A neutral Cl-site vacancy in cubic Cs2AgFeCl6 (calculated in a cell of 40 atoms) was studied in r2SCAN+rVV10 (remark: not the ground state), where its M_tot per cell equals 19 μB.
Within OFR2, a neutral native P interstitial in Sr2Pt6BP (R-3m) (30-atom cell, chemical potentials of the pure elements) (remark: doubtful: it includes the strain energy of another functional's geometry) is found to have a defect formation enthalpy ΔHf of 0.46 eV.
Within TPSS, PtPdS4 (C2/m) (remark: doubtful: it includes the strain energy of another functional's geometry) is found to have a heat of formation of -0.19 eV per atom.
A neutral Mo-site vacancy in WMoGe2Si2 (Amm2) (calculated in a cell of 36 atoms) was studied in r2SCAN meta-GGA, where its average outward breathing displacement of the defect's nearest neighbours equals -0.045 Å and its greatest distance moved by any host atom equals 0.199 Å.
AlTiTaO6 (P42nm) was studied in r2SCAN meta-GGA, where its theoretical bandgap equals 2.45 eV.
the Fe2Pt (001) surface (I41/amd) (t_film = 16.9 Å) was studied in r2SCAN meta-GGA, where its total magnetic moment per atom equals 2.18 μ_B/atom.
Within HSE06+D3(BJ), Cl substituting for S (site 7 of 7) in W4S7Te (Pm) (1 in 28) is found to have a theoretical largest spacing between adjacent energy levels near the Fermi level of 1.336 eV and a theoretical gap between the highest occupied and lowest unoccupied levels of 0.000 eV.
Within TASK, K2HfH2F4 (Amm2) (remark: doubtful) is found to have a hole conductivity effective mass (directional harmonic mean) of 2.917 m₀.
Hg2Zn5S4Se3 (Cm) was studied in PBE0, where its theoretical largest spacing between adjacent energy levels near the Fermi level equals 1.463 eV and its theoretical gap between the highest occupied and lowest unoccupied levels equals 1.463 eV.
Within DFT (PBEsol), TaFeB4 (P6/mmm) is found to have a lowest ω_opt(Γ) (< 0 if imaginary) of 93.74 1/cm.
Within DFT (PBEsol), a slab cut parallel to the (001) plane of RuFeIr3 (about 10 Å thick, orientation given in the ordered crystal's axes, with palladium in place of the outermost iridium) is found to have an electron work function of 5.09 eV.
Y2TiMnGa2B (Cm) was studied in r2SCAN meta-GGA, where its mean density of states in a window of roughly ±0.4 eV centred on EF equals 0.561 states/eV per atom, its spin polarization P close to the Fermi level equals 0.06 %, its isotropic shear modulus μ (Hill approximation) equals 50.02 GPa, its Young's modulus E in the Hill approximation equals 124.6 GPa, its maximum atom-resolved spin moment equals 3.118 μB and its excess enthalpy over a mechanical mixture of C2/m Y2Mn2Ga2B and C2/m Y2Ti2Ga2B equals -105.6 meV atom⁻¹.